Calculated properties

LAK on r2SCAN geometries gives an O atom (bonded to 3 In and 1 Zn at 2.11 to 2.20 Å) in amorphous In-Ga-Zn oxide (In:Ga:Zn = 1:2:1) (defect-free, quenched sample 8) (remark: such values missed their lab check; a learned potential made the glass) a nuclear quadrupole coupling constant C_Q of ¹⁷O of -1.75 MHz.
HSE06 on r2SCAN geometries gives an O atom (bonded to 4 Zn; 3.13 Å from the defect) at an O vacancy (charge +2; the missing O was bonded to 2 Ga and 2 Zn; nearest metals Ga at 1.9 Å, Zn at 2.2 Å, Zn at 2.3 Å, Ga at 3.3 Å and Zn at 3.6 Å) in amorphous gallium-zinc oxide (1:1 Ga:Zn) (remark: such values missed their lab check; a learned potential made the glass; includes a lasting rearrangement of the glass) a nuclear quadrupole coupling constant C_Q of ¹⁷O of -1.51 MHz.
LAK on r2SCAN geometries predicts that an O atom (bonded to 4 In at 2.11 to 2.19 Å) in amorphous indium-gallium oxide (3:1 In:Ga) (pristine, quenched model 6) (remark: such values missed their lab check; a learned potential made the glass) has a nuclear quadrupole coupling constant C_Q of ¹⁷O of -1.96 MHz.
HSE06 on r2SCAN geometries predicts that an O atom (neighbours Zn at 1.95 Å (which has 4 O), Zn at 1.96 Å (4 O), In at 2.10 Å (3 O), In at 2.51 Å (5 O); 2.86 Å from the defect) at an O vacancy (charge 0; the missing O was bonded to 1 In and 2 Zn; nearest metals In at 1.2 Å, Zn at 1.8 Å, Zn at 1.8 Å, In at 3.4 Å and Zn at 3.5 Å) in amorphous indium-zinc oxide (1:1 In:Zn) (remark: such values missed their lab check; a learned potential made the glass; the sign means little, as η is near 1) has a nuclear quadrupole coupling constant C_Q of ¹⁷O of -2.43 MHz and an EFG asymmetry parameter η of 0.99.
r2SCAN gives an O atom (bonded to 1 Ga and 3 Zn; 2.78 Å from the defect) at interstitial H (charge -1; as H on metal; nearest metals Zn at 1.7 Å, Ga at 1.9 Å, Zn at 2.1 Å, Ga at 2.4 Å and Zn at 2.9 Å) in a-InGaZnO (In:Ga:Zn = 1:3:6) (remark: such values missed their lab check; a learned potential made the glass; usually not the lowest form at this charge; the sign means little, as η is near 1) a nuclear quadrupole coupling constant C_Q of ¹⁷O of -3.56 MHz and an EFG asymmetry parameter η of 1.
LAK on r2SCAN geometries gives an O atom (bonded to 2 Ga and 1 Zn; 3.60 Å from the defect) at an O vacancy (charge +2; the missing O was bonded to 1 In and 3 Zn; nearest metals Zn at 2.0 Å, Zn at 2.5 Å, In at 2.5 Å, Zn at 2.9 Å and Zn at 3.2 Å) in amorphous InGaZnO4 of low density (4.75 g/cm³) (remark: such values missed their lab check; a learned potential made the glass) a nuclear quadrupole coupling constant C_Q of ¹⁷O of 4.60 MHz.
HSE06 on r2SCAN geometries predicts that an O atom (bonded to 1 Ga and 2 Zn; 3.67 Å from the defect) at an O vacancy (charge +2; the missing O was bonded to 2 Ga and 1 Zn; nearest metals Ga at 1.9 Å, Zn at 2.2 Å, Zn at 3.3 Å, Zn at 3.5 Å and Zn at 3.5 Å) in amorphous gallium-zinc oxide (1:5 Ga:Zn) (remark: such values missed their lab check; a learned potential made the glass; includes a lasting rearrangement of the glass) has a nuclear quadrupole coupling constant C_Q of ¹⁷O of 5.55 MHz.
HSE06 on r2SCAN geometries predicts that an O atom (neighbours Ga at 1.80 Å (which has 4 O), In at 2.08 Å (5 O), In at 2.12 Å (6 O); 4.0 Å from the defect) at an O vacancy holding two H (charge 0; as two H on metals; the missing O was bonded to 1 In and 2 Ga; nearest metals In at 1.9 Å, Ga at 2.0 Å, Ga at 2.5 Å, Ga at 3.2 Å and Ga at 3.6 Å) in a-InGaZnO (In:Ga:Zn = 2:3:1) (remark: such values missed their lab check; a learned potential made the glass; includes a lasting rearrangement of the glass) has a nuclear quadrupole coupling constant C_Q of ¹⁷O of 4.86 MHz and an EFG asymmetry parameter η of 0.21.
r2SCAN predicts that an O atom (neighbours Ga at 1.86 Å (which has 4 O), Ga at 1.90 Å (5 O), In at 2.07 Å (5 O); 3.8 Å from the defect) at an O vacancy (charge 0; the missing O was bonded to 1 In and 2 Ga; nearest metals Ga at 1.7 Å, In at 1.8 Å, Ga at 2.4 Å, Ga at 3.4 Å and Ga at 3.4 Å) in amorphous indium-gallium oxide (1:2 In:Ga) (remark: such values missed their lab check; a learned potential made the glass; it may ionize in a larger cell) has a nuclear quadrupole coupling constant C_Q of ¹⁷O of 5.24 MHz and an EFG asymmetry parameter η of 0.12.
r2SCAN with semicore states predicts that an O atom (bonded to 1 Ga and 3 Zn at 1.89 to 2.04 Å) in amorphous gallium-zinc oxide (1:2 Ga:Zn) (pristine, quenched model 3) (remark: such values missed their lab check; a learned potential made the glass) has a nuclear quadrupole coupling constant C_Q of ¹⁷O of -2.58 MHz.
r2SCAN predicts that an O atom (bonded to 2 In and 2 Ga; 3.44 Å from the defect) at an O vacancy (charge 0; the missing O was bonded to 4 In; nearest metals In at 1.6 Å, In at 2.2 Å, In at 2.2 Å, In at 2.6 Å and In at 3.6 Å) in amorphous In-Ga oxide (In:Ga = 2:1) (remark: such values missed their lab check; a learned potential made the glass) has a nuclear quadrupole coupling constant C_Q of ¹⁷O of 3.33 MHz and an EFG asymmetry parameter η of 0.74.
LAK on r2SCAN geometries gives an O atom (bonded to 2 In and 1 Zn; 3.50 Å from the defect) at an O vacancy with one H 2.2 Å away (charge -1; as H on metal; the missing O was bonded to 2 In and 1 Zn; the metals nearest to the vacant site are In at 1.6 Å, Zn at 1.7 Å, In at 2.4 Å, Ga at 3.3 Å and In at 3.5 Å) in amorphous In-Ga-Zn oxide (In:Ga:Zn = 3:1:1) (remark: such values missed their lab check; a learned potential made the glass; it may ionize in a larger cell; metals trap two of the electrons, and in HSE06 such forms are almost never as stable as charge +1) a nuclear quadrupole coupling constant C_Q of ¹⁷O of 4.23 MHz.
HSE06 on r2SCAN geometries gives an O atom (bonded to 2 In and 1 Ga; 3.69 Å from the defect) at interstitial H (charge -1; as a hydroxyl; nearest metals In at 2.5 Å, Ga at 2.6 Å, Ga at 2.6 Å, In at 3.0 Å and Ga at 3.2 Å) in amorphous In-Ga oxide (In:Ga = 1:5) (remark: such values missed their lab check; a learned potential made the glass; metals trap two of the electrons, and in HSE06 such forms are almost never as stable as charge +1) a nuclear quadrupole coupling constant C_Q of ¹⁷O of 4.82 MHz.
LAK on r2SCAN geometries predicts that an O atom (bonded to 3 In and 1 Zn at 2.08 to 2.29 Å) in a-InGaZnO (In:Ga:Zn = 5:1:3) (pristine, quenched model 5) (remark: such values missed their lab check; a learned potential made the glass) has a nuclear quadrupole coupling constant C_Q of ¹⁷O of 3.24 MHz.
HSE06 on r2SCAN geometries predicts that an O atom (bonded to 2 In and 2 Zn; 3.10 Å from the defect) at an O vacancy (charge 0; the missing O was bonded to 1 Ga and 2 Zn; nearest metals Ga at 1.5 Å, Zn at 1.7 Å, Zn at 2.2 Å, Zn at 3.1 Å and Zn at 3.2 Å) in a-InGaZnO (In:Ga:Zn = 1:1:4) (remark: such values missed their lab check; a learned potential made the glass) has a nuclear quadrupole coupling constant C_Q of ¹⁷O of 1.83 MHz.
LAK on r2SCAN geometries gives an O atom (bonded to 2 In and 1 Ga; 3.36 Å from the defect) at an O vacancy holding one H (charge -1; as H on metal; the missing O was bonded to 4 In; nearest metals In at 1.8 Å, In at 2.1 Å, In at 2.5 Å, In at 2.5 Å and Ga at 3.4 Å) in amorphous In-Ga-Zn oxide (In:Ga:Zn = 4:1:1) (remark: such values missed their lab check; a learned potential made the glass; it may ionize in a larger cell; metals trap two of the electrons, and in HSE06 such forms are almost never as stable as charge +1) a nuclear quadrupole coupling constant C_Q of ¹⁷O of 4.06 MHz.
r2SCAN with semicore states predicts that an O atom (bonded to 2 In and 1 Zn at 1.99 to 2.08 Å) in a-InGaZnO (In:Ga:Zn = 10:1:1) (pristine, quenched model 5) (remark: such values missed their lab check; a learned potential made the glass) has a nuclear quadrupole coupling constant C_Q of ¹⁷O of 4.74 MHz.
LAK on r2SCAN geometries predicts that an O atom (bonded to 3 Ga; 3.27 Å from the defect) at an O vacancy holding one H (charge +1; as H on metal; the missing O was bonded to 1 In, 1 Ga and 1 Zn; nearest metals Ga at 2.1 Å, Zn at 2.1 Å, In at 2.7 Å, Ga at 2.7 Å and Zn at 3.1 Å) in a-InGaZnO (In:Ga:Zn = 1:4:1) (remark: such values missed their lab check; a learned potential made the glass) has a nuclear quadrupole coupling constant C_Q of ¹⁷O of 3.33 MHz.
r2SCAN gives an O atom (bonded to 4 Zn; 3.96 Å from the defect) at interstitial H (charge -1; as a hydroxyl; nearest metals Zn at 2.4 Å, Zn at 2.5 Å, Zn at 2.5 Å, Ga at 2.5 Å and Zn at 2.9 Å) in a-InGaZnO (In:Ga:Zn = 1:1:2) (remark: such values missed their lab check; a learned potential made the glass; it may ionize in a larger cell; metals trap two of the electrons, and in HSE06 such forms are almost never as stable as charge +1) a nuclear quadrupole coupling constant C_Q of ¹⁷O of -1.96 MHz and an EFG asymmetry parameter η of 0.86.
HSE06 on r2SCAN geometries predicts that an O atom (of a hydroxyl; neighbours Zn at 1.92 Å (which has 4 O), In at 2.18 Å (7 O), In at 2.57 Å (6 O); H at 0.993 Å; 0.99 Å from the defect) at an O vacancy holding two H (charge +2; as one H on metal and a hydroxyl; the missing O was bonded to 1 In and 2 Zn; nearest metals Zn at 1.9 Å, Zn at 2.0 Å, In at 2.1 Å, In at 3.3 Å and Ga at 3.4 Å) in a-InGaZnO (In:Ga:Zn = 3:1:2) (remark: such values missed their lab check; a learned potential made the glass; the sign means little, as η is near 1) has a nuclear quadrupole coupling constant C_Q of ¹⁷O of -4.93 MHz and an EFG asymmetry parameter η of 0.96.
r2SCAN predicts that an O atom (bonded to 1 In and 3 Zn; 3.16 Å from the defect) at an O vacancy holding two H (charge 0; as two H on metals; the missing O was bonded to 4 Zn; nearest metals Zn at 1.7 Å, Zn at 2.0 Å, Zn at 2.5 Å, Zn at 3.1 Å and Zn at 3.4 Å) in amorphous indium-zinc oxide (1:3 In:Zn) (remark: such values missed their lab check; a learned potential made the glass; includes a lasting rearrangement of the glass) has a nuclear quadrupole coupling constant C_Q of ¹⁷O of -3.06 MHz and an EFG asymmetry parameter η of 0.41.
r2SCAN predicts that an O atom (bonded to 3 Ga; 2.78 Å from the defect) at an O vacancy holding two H (charge +2; as one H on metal and a hydroxyl; the missing O was bonded to 3 Ga; nearest metals Ga at 1.7 Å, Ga at 2.1 Å, Ga at 2.9 Å, Ga at 3.3 Å and Ga at 3.4 Å) in amorphous Ga2O3 (remark: such values missed their lab check; a learned potential made the glass) has a nuclear quadrupole coupling constant C_Q of ¹⁷O of 6.24 MHz and an EFG asymmetry parameter η of 0.88.
r2SCAN gives an O atom (bonded to 3 Ga and 1 Zn; 2.93 Å from the defect) at an O vacancy (charge +2; the missing O was bonded to 3 Ga; nearest metals Ga at 2.3 Å, Ga at 2.4 Å, Ga at 2.7 Å, Zn at 2.9 Å and Ga at 3.1 Å) in amorphous gallium-zinc oxide (2:1 Ga:Zn) (remark: such values missed their lab check; a learned potential made the glass; includes a lasting rearrangement of the glass) a nuclear quadrupole coupling constant C_Q of ¹⁷O of 4.47 MHz and an EFG asymmetry parameter η of 0.36.
r2SCAN with semicore states gives an O atom (bonded to 2 In and 1 Ga at 1.86 to 2.12 Å) in amorphous In-Ga-Zn oxide (In:Ga:Zn = 3:2:1) (defect-free, quenched sample 3) (remark: such values missed their lab check; a learned potential made the glass) a nuclear quadrupole coupling constant C_Q of ¹⁷O of 6.06 MHz.